First-principles data

r2SCAN+U gives Cs2NaMnF6 in I4/mmm, no. 139 a vibrational free energy (50 K) of 38 meV/atom, a vibrational free energy (100 K) of 35 meV/atom, a vibrational free energy (200 K) of 18 meV/atom, a vibrational free energy (298 K) of -10 meV/atom, a vibrational free energy (600 K) of -135 meV/atom and a vibrational free energy (1000 K) of -359 meV/atom.
PBEsol + SOC gives Sc2Pt in Pnma, no. 62 a superconducting temperature at other mu star (0.10) of 1.5 K and a superconducting temperature at other mu star (0.16) of 0.43 K.
hybrid DFT (HSE06) predicts that CuMg2AlSe4 in I-42m has an electronic permittivity of 5.14, a refractive index of 2.27, a birefringence of 0.044, a reflectance below the gap of 0.150 and an electronic polarisability of 26.4 Å³ per formula unit.
r2SCAN+U predicts that KCrV2O7 in P2/c, no. 13 (at 600 K) has a lattice thermal conductivity within one 100 nm grain (a) of 0.80 W/(m K), a lattice thermal conductivity within one 100 nm grain (b) of 2.3 W/(m K) and a lattice thermal conductivity within one 100 nm grain (c) of 2.9 W/(m K).
r2SCAN+rVV10 and r2SCAN predicts that BeCdSn2As4 in I-4, no. 82 has a mean electronic permittivity of 12.96.
DFT (r2SCAN) gives SrAg2GeSeS3 in P1, no. 1 an electronic permittivity of 6.34, an ionic permittivity of 7.39, a refractive index of 2.52, a birefringence of 0.261, a reflectance below the gap of 0.186 and an electronic polarisability of 28.6 Å³ per formula unit.
HSE06 + SOC gives Rb2SiAs2 in Ibam, no. 72 a undoped Seebeck coefficient with scattering by density of states (900 K) of 77 μV/K.
DFT (r2SCAN) gives Ba(BF4)F in Pmn21, no. 31 (remark: has imaginary modes) a static permittivity of 7.
DFT (r2SCAN) gives InAl2N3 in Cc, no. 9 a highest polar longitudinal frequency of 834 cm-1.
DFT (r2SCAN) gives Y3NS3 in Pnma, no. 62 (at 300 K) a lattice thermal conductivity within one 100 nm grain (a) of 1.6 W/(m K), a lattice thermal conductivity within one 100 nm grain (b) of 4.4 W/(m K) and a lattice thermal conductivity within one 100 nm grain (c) of 1.3 W/(m K).
r2SCAN+U gives beta-FeSO4 a highest phonon frequency of 1229 cm-1, a highest longitudinal phonon frequency at gamma of 1229 cm-1, a mean phonon frequency of 492 cm-1, a Debye temperature of the mean phonon frequency of 943 K, a widest phonon gap of 288 cm-1 and a zero point energy of 91.4 meV/atom.
r2SCAN + SOC predicts that mobile electrons in ordered Ge0.125Si0.875O2 in P3121, no. 152 has a Seebeck coefficient at 600 K (doping 1e+18 per cm³) of -508 μV/K, a Seebeck coefficient at 600 K (doping 1e+19 per cm³) of -312 μV/K and a Seebeck coefficient at 600 K (doping 1e+20 per cm³) of -138 μV/K.